Simulation summary

Task: estimate the RPBE on r2SCAN geometries result for dissolved Ru in TiC [Fm-3m] (rich limits set by the pure elements or spontaneous vacancies, ignoring other compounds) (remark: the same calculation in r2SCAN missed its lab check).
Answer: Ti-rich equilibrium activation enthalpy of diffusion via V_C, with its most stable site as the zero of energy 4.96 eV and activation energy for C-vacancy-mediated diffusion at equilibrium under C-rich conditions, referenced to the most stable site 6.46 eV

Task: estimate the RPBE on r2SCAN geometries result for Au solute in tantalum monocarbide [Fm-3m] (chemical potentials bounded by the elemental phases or spontaneous vacancy formation, competing compounds not considered) (remark: the same calculation in r2SCAN missed its lab check).
Answer: Ta-rich equilibrium activation enthalpy of diffusion via V_C, with its most stable site as the zero of energy 3.16 eV and activation energy for C-vacancy-mediated diffusion at equilibrium under C-rich conditions, referenced to the most stable site 3.61 eV

Task: estimate the optB86b-vdW on r2SCAN geometries result for Ru solute in zirconium monocarbide [Fm-3m] (chemical potentials bounded by the elemental phases or spontaneous vacancy formation, competing compounds not considered) (remark: the same calculation in r2SCAN missed its lab check).
Answer: Zr-rich equilibrium activation enthalpy of diffusion via V_C, with its most stable site as the zero of energy 3.45 eV and activation energy for C-vacancy-mediated diffusion at equilibrium under C-rich conditions, referenced to the most stable site 7.01 eV

Q: What does r2SCAN meta-GGA give for Cu solute in hafnium monocarbide [Fm-3m] (chemical potentials bounded by the elemental phases or spontaneous vacancy formation, competing compounds not considered) (remark: this method missed its lab check)?
A: The Hf-rich equilibrium activation enthalpy of diffusion via V_C, with its most stable site as the zero of energy is 3.37 eV and the activation energy for C-vacancy-mediated diffusion at equilibrium under C-rich conditions, referenced to the most stable site is 4.82 eV.